Simulation summary

| Formula | Space group | Theory | Result |
|---|---|---|---|
| RuSnLiO$_{4}$ | Imma | r²SCAN | Fermi-level DOS projected onto Sn 5s orbitals (per eV per Sn atom) 0.008; Fermi-level DOS projected onto Sn 5p orbitals (per eV per Sn atom) 0.013; Fermi-level DOS projected onto Ru 4d orbitals (per eV per Ru atom) 1.49; Fermi-level DOS projected onto O 2p orbitals (per eV per O atom) 0.090 |
| AuCo$_{4}$Ta | F$\bar{4}$3m | r²SCAN | Fermi-level DOS projected onto Ta 5d orbitals (per eV per Ta atom) 0.34; Fermi-level DOS projected onto Co 3d orbitals (per eV per Co atom) 1.24; Fermi-level DOS projected onto Au 5d orbitals (per eV per Au atom) 0.12 |
| In$_{2}$Ag$_{4}$CaBa | R$\bar{3}$m | r²SCAN | Fermi-level DOS projected onto Ba 5d orbitals (per eV per Ba atom) 0.83; Fermi-level DOS projected onto Ca 3d orbitals (per eV per Ca atom) 0.40; Fermi-level DOS projected onto Ag 4d orbitals (per eV per Ag atom) 0.070; Fermi-level DOS projected onto In 5s orbitals (per eV per In atom) 0.045; Fermi-level DOS projected onto In 5p orbitals (per eV per In atom) 1.14 |
| Ti6RhC4 | Cmcm | r²SCAN | Fermi-level DOS projected onto Ti 3d orbitals (per eV per Ti atom) 0.43; Fermi-level DOS projected onto Rh 4d orbitals (per eV per Rh atom) 0.19; Fermi-level DOS projected onto C 2p orbitals (per eV per C atom) 0.064 |
| Ti$_{6}$SiTe$_{2}$ | P$\bar{6}$2m | r²SCAN | Fermi-level DOS projected onto Ti 3d orbitals (per eV per Ti atom) 0.91; Fermi-level DOS projected onto Si 3p orbitals (per eV per Si atom) 0.060; Fermi-level DOS projected onto Te 5s orbitals (per eV per Te atom) 0.004; Fermi-level DOS projected onto Te 5p orbitals (per eV per Te atom) 0.047 |
| Ga$_{3}$AgSr$_{2}$Ge$_{4}$ | P$\bar{4}$m2 | r²SCAN | Fermi-level DOS projected onto Sr 4d orbitals (per eV per Sr atom) 0.17; Fermi-level DOS projected onto Ag 4d orbitals (per eV per Ag atom) 0.054; Fermi-level DOS projected onto Ga 4s orbitals (per eV per Ga atom) 0.093; Fermi-level DOS projected onto Ga 4p orbitals (per eV per Ga atom) 0.16; Fermi-level DOS projected onto Ge 4s orbitals (per eV per Ge atom) 0.057; Fermi-level DOS projected onto Ge 4p orbitals (per eV per Ge atom) 0.32 |
| ordered Sr$_{0.25}$Ca$_{0.75}$Pt$_{2}$ | R3m | r²SCAN | Fermi-level DOS projected onto Sr 4d orbitals (per eV per Sr atom) 0.35; Fermi-level DOS projected onto Ca 3d orbitals (per eV per Ca atom) 0.23; Fermi-level DOS projected onto Pt 5d orbitals (per eV per Pt atom) 0.58 |
| AuMoTi$_{3}$ | Cmcm | r²SCAN | Fermi-level DOS projected onto Ti 3d orbitals (per eV per Ti atom) 0.70; Fermi-level DOS projected onto Mo 4d orbitals (per eV per Mo atom) 0.40; Fermi-level DOS projected onto Au 5d orbitals (per eV per Au atom) 0.21 |
| Rh$_{2}$LaSi$_{2}$ | P4/nmm | r²SCAN | Fermi-level DOS projected onto La 5d orbitals (per eV per La atom) 0.78; Fermi-level DOS projected onto La 4f orbitals (per eV per La atom) 0.091; Fermi-level DOS projected onto Rh 4d orbitals (per eV per Rh atom) 0.47; Fermi-level DOS projected onto Si 3p orbitals (per eV per Si atom) 0.44 |
| Ga$_{6}$MnSm$_{2}$ | Fm$\bar{3}$m | r²SCAN | Fermi-level DOS projected onto Sm 5d orbitals (per eV per Sm atom) 0.36; Fermi-level DOS projected onto Mn 3d orbitals (per eV per Mn atom) 0.36; Fermi-level DOS projected onto Ga 4s orbitals (per eV per Ga atom) 0.024; Fermi-level DOS projected onto Ga 4p orbitals (per eV per Ga atom) 0.15 |
| Au$_{4}$Cu$_{3}$Mg$_{2}$ | C2/m | r²SCAN | Fermi-level DOS projected onto Cu 3d orbitals (per eV per Cu atom) 0.076; Fermi-level DOS projected onto Au 5d orbitals (per eV per Au atom) 0.055 |
| SnNbNi$_{2}$ | P6$_{3}$/mmc | r²SCAN | Fermi-level DOS projected onto Ni 3d orbitals (per eV per Ni atom) 0.68; Fermi-level DOS projected onto Nb 4d orbitals (per eV per Nb atom) 1.01; Fermi-level DOS projected onto Sn 5s orbitals (per eV per Sn atom) 0.017; Fermi-level DOS projected onto Sn 5p orbitals (per eV per Sn atom) 0.28 |
| Cu$_{5}$Pd$_{4}$Fe | P4/mmm | r²SCAN | Fermi-level DOS projected onto Fe 3d orbitals (per eV per Fe atom) 0.97; Fermi-level DOS projected onto Pd 4d orbitals (per eV per Pd atom) 0.21; Fermi-level DOS projected onto Cu 3d orbitals (per eV per Cu atom) 0.16 |
| Au$_{2}$La | I4$_{1}$/amd | r²SCAN | Fermi-level DOS projected onto La 5d orbitals (per eV per La atom) 0.74; Fermi-level DOS projected onto La 4f orbitals (per eV per La atom) 0.11; Fermi-level DOS projected onto Au 5d orbitals (per eV per Au atom) 0.050 |
| Eu4Ir | I41/amd | r²SCAN | Fermi-level DOS projected onto Eu 5d orbitals (per eV per Eu atom) 0.52; Fermi-level DOS projected onto Eu 4f orbitals (per eV per Eu atom) 0.40; Fermi-level DOS projected onto Ir 5d orbitals (per eV per Ir atom) 0.23 |
| GaAu$_{2}$Cu$_{2}$ | Cmc2$_{1}$ | r²SCAN | Fermi-level DOS projected onto Cu 3d orbitals (per eV per Cu atom) 0.098; Fermi-level DOS projected onto Au 5d orbitals (per eV per Au atom) 0.094; Fermi-level DOS projected onto Ga 4s orbitals (per eV per Ga atom) 0.084; Fermi-level DOS projected onto Ga 4p orbitals (per eV per Ga atom) 0.48 |
| ZnCu$_{4}$Ca$_{2}$Si$_{3}$ | P$\bar{4}$m2 | r²SCAN | Fermi-level DOS projected onto Ca 3d orbitals (per eV per Ca atom) 0.46; Fermi-level DOS projected onto Cu 3d orbitals (per eV per Cu atom) 0.12; Fermi-level DOS projected onto Zn 3d orbitals (per eV per Zn atom) 0.009; Fermi-level DOS projected onto Si 3p orbitals (per eV per Si atom) 0.48 |
| Ga$_{4}$Pr$_{9}$ | I4/m | r²SCAN | Fermi-level DOS projected onto Pr 5d orbitals (per eV per Pr atom) 0.92; Fermi-level DOS projected onto Ga 4s orbitals (per eV per Ga atom) 0.022; Fermi-level DOS projected onto Ga 4p orbitals (per eV per Ga atom) 0.30 |
| Ga$_{2}$AuSc$_{2}$ | P4/mbm | r²SCAN | Fermi-level DOS projected onto Sc 3d orbitals (per eV per Sc atom) 0.85; Fermi-level DOS projected onto Au 5d orbitals (per eV per Au atom) 0.10; Fermi-level DOS projected onto Ga 4s orbitals (per eV per Ga atom) 0.025; Fermi-level DOS projected onto Ga 4p orbitals (per eV per Ga atom) 0.21 |
| AgRhMg | P3m1 | r²SCAN | Fermi-level DOS projected onto Rh 4d orbitals (per eV per Rh atom) 0.86; Fermi-level DOS projected onto Ag 4d orbitals (per eV per Ag atom) 0.077 |
| Au$_{2}$Pd$_{7}$Ta$_{3}$ | I4/mmm | r²SCAN | Fermi-level DOS projected onto Ta 5d orbitals (per eV per Ta atom) 1.00; Fermi-level DOS projected onto Pd 4d orbitals (per eV per Pd atom) 0.14; Fermi-level DOS projected onto Au 5d orbitals (per eV per Au atom) 0.099 |
| V3B2 | P4/mbm | r²SCAN | Fermi-level DOS projected onto V 3d orbitals (per eV per V atom) 0.44; Fermi-level DOS projected onto B 2p orbitals (per eV per B atom) 0.058 |
| CoWNb | Fddd | r²SCAN | Fermi-level DOS projected onto Nb 4d orbitals (per eV per Nb atom) 1.11; Fermi-level DOS projected onto W 5d orbitals (per eV per W atom) 0.79; Fermi-level DOS projected onto Co 3d orbitals (per eV per Co atom) 0.82 |
| Sr2Pt5Zn5 | Pmmm | r²SCAN | Fermi-level DOS projected onto Sr 4d orbitals (per eV per Sr atom) 0.38; Fermi-level DOS projected onto Pt 5d orbitals (per eV per Pt atom) 0.20; Fermi-level DOS projected onto Zn 3d orbitals (per eV per Zn atom) 0.010 |
| PdNiCaSi$_{2}$ | I$\bar{4}$m2 | r²SCAN | Fermi-level DOS projected onto Ca 3d orbitals (per eV per Ca atom) 0.38; Fermi-level DOS projected onto Ni 3d orbitals (per eV per Ni atom) 0.77; Fermi-level DOS projected onto Pd 4d orbitals (per eV per Pd atom) 0.32; Fermi-level DOS projected onto Si 3p orbitals (per eV per Si atom) 0.45 |
| Ni$_{4}$HfAs$_{2}$ | P4$_{2}$/mnm | r²SCAN | Fermi-level DOS projected onto Hf 5d orbitals (per eV per Hf atom) 0.97; Fermi-level DOS projected onto Ni 3d orbitals (per eV per Ni atom) 1.00; Fermi-level DOS projected onto As 4s orbitals (per eV per As atom) 0.035; Fermi-level DOS projected onto As 4p orbitals (per eV per As atom) 0.33 |
| IrPd$_{3}$Ag$_{3}$O$_{8}$ | C2/m | r²SCAN | Fermi-level DOS projected onto Ag 4d orbitals (per eV per Ag atom) 0.077; Fermi-level DOS projected onto Pd 4d orbitals (per eV per Pd atom) 0.17; Fermi-level DOS projected onto Ir 5d orbitals (per eV per Ir atom) 0.91; Fermi-level DOS projected onto O 2p orbitals (per eV per O atom) 0.16 |
| Pt$_{12}$FeMg$_{3}$ | P4/mmm | r²SCAN | Fermi-level DOS projected onto Fe 3d orbitals (per eV per Fe atom) 0.41; Fermi-level DOS projected onto Pt 5d orbitals (per eV per Pt atom) 0.84 |
| Zn$_{3}$Sr$_{2}$Si | Fmmm | r²SCAN | Fermi-level DOS projected onto Sr 4d orbitals (per eV per Sr atom) 0.47; Fermi-level DOS projected onto Zn 3d orbitals (per eV per Zn atom) 0.005; Fermi-level DOS projected onto Si 3p orbitals (per eV per Si atom) 0.31 |
| Sn$_{2}$Al$_{3}$PdMg$_{3}$ | P$\bar{6}$2m | r²SCAN | Fermi-level DOS projected onto Pd 4d orbitals (per eV per Pd atom) 0.036; Fermi-level DOS projected onto Al 3p orbitals (per eV per Al atom) 0.15; Fermi-level DOS projected onto Sn 5s orbitals (per eV per Sn atom) 0.009; Fermi-level DOS projected onto Sn 5p orbitals (per eV per Sn atom) 0.36 |
| CoTi$_{3}$ | Pnma | r²SCAN | Fermi-level DOS projected onto Ti 3d orbitals (per eV per Ti atom) 0.96; Fermi-level DOS projected onto Co 3d orbitals (per eV per Co atom) 0.61 |
| NbSrBa$_{2}$O$_{6}$ | P2$_{1}$/c | r²SCAN | Fermi-level DOS projected onto Ba 5d orbitals (per eV per Ba atom) 0.049; Fermi-level DOS projected onto Sr 4d orbitals (per eV per Sr atom) 0.031; Fermi-level DOS projected onto Nb 4d orbitals (per eV per Nb atom) 0.012; Fermi-level DOS projected onto O 2p orbitals (per eV per O atom) 0.61 |